Simulation summary

The point defect Va_Ni^0 in Co3Ni (P6_3/mmc, no. 194) (periodic cell with 24 atoms) was studied in vdW-DF2, where its DOS within ~0.4 eV of EF equals 0.978 states/eV per atom, its electron spin polarization in an energy window around EF equals -54.79 %, its net spin magnetisation per cell equals 31.66 μB and its maximum spin magnetic moment on a single atom equals 1.645 μB.

Within HSE12, the point defect Ni_i^0 in BaNi4Au8 (I4/mmm, no. 139) (periodic cell with 26 atoms) is found to have a DOS within ~0.4 eV of EF of 0.344 states/eV per atom.

SrCuAs (P-6m2, no. 187) was studied in DFT-HSE06, where its DOS within ~0.4 eV of EF equals 0.095 states/eV per atom.

Within DFT-PBEsol, the point defect Pt_Ni (14-fold site) in Ni2Ge (P6_3/mmc, no. 194) (1/24 substitution) is found to have a DOS within ~0.4 eV of EF of 0.567 states/eV per atom.

Within DFT-r2SCAN, the point defect Fe_Cr (site 3 of 3) in MoCr7 (R-3m, no. 166) (1/28 substitution) (remark: doubtful: the cells may be in different spin or electronic states, so their differences needn't come from the stated change) is found to have a DOS within ~0.4 eV of EF of 0.262 states/eV per atom, an electron spin polarization in an energy window around EF of 5.33 %, a net spin magnetisation per cell of 1.762 μB and a maximum spin magnetic moment on a single atom of 2.599 μB.

Sc3RuCoGa4 (P3, no. 143) was studied in DFT-r2SCAN, where its DOS within ~0.4 eV of EF equals 0.519 states/eV per atom.

Sr3Au6Zn3AlGa2 (F222) was studied in MGGAC, where its DOS within ~0.4 eV of EF equals 0.443 states/eV per atom.

Ca2Pt3Zn (R-3m, no. 166) was studied in DFT-PBEsol, where its DOS within ~0.4 eV of EF equals 0.364 states/eV per atom.